Simulation summary

At the DFT (PBEsol) level, monoclinic AsGaInP (space group #8) (under uniaxial strain of +2% in the [001] direction) (remark: doubtful: the gap is so narrow that the bands may be crossed or inverted) shows a calculated minimum direct band gap of 0.057 eV.
At the SG4 level, orthorhombic Pb2S3TeZn2 (space group #38) shows a calculated minimum direct band gap of 0.979 eV.
According to HSE06 hybrid DFT, rhombohedral ClHN2Sr4 (space group #166) has a calculated minimum direct band gap of 2.893 eV.
According to optB88-vdW, monoclinic CdInLiSe3 (space group #8) (biaxial ε_∥ = +3%, (010) plane) has a calculated minimum direct band gap of 0.857 eV.
At the HSE12 level, orthorhombic Lu5N3O3 (space group #25) shows a calculated minimum direct band gap of 3.967 eV.
At the GW (G0W0@HSE06) level, cubic helium (He) (space group #225) (at p = 4 GPa) shows a calculated minimum direct band gap of 28.70 eV.
At the HSE06 hybrid DFT level, Pb7STe6 (space group R-3m) shows a calculated minimum direct band gap of 1.070 eV.
At the TPSS level, rhombohedral H5Rb4Tl (space group #166) shows a calculated minimum direct band gap of 2.181 eV.